First-principles data

At the DFT (PBEsol) level, anatase TiO2 ((101) film at +1% biaxial strain, space group C2/m) (remark: not checked against measurements) shows a strain energy relative to the unstrained cell of 5.9 meV per formula unit and an average biaxial stress (+ tensile, − compressive) of 2.7 GPa.